Formula & System & Theory & Remark & Lowest-formation-energy charge state with the Fermi level at the valence band edge of 4H-SiC [e] & q(EF = EC), 4H-SiC [e] \\
\hline
interstitial H near the interface of SiO2 on 4H-SiC(1-100) & 1.7 Å into the amorphous SiO2 from interface 1, bonded to 1 O at charge +1, bonded to 1 O at charge -1 & TASK & one site in one model; shallow levels aren't counted; its rebonding leaves an atom further out short of a bond; involves a charge that breaks a bond of the interface's own; the H stays a proton, with its electrons on the stack's own atoms & 1 & -1 \\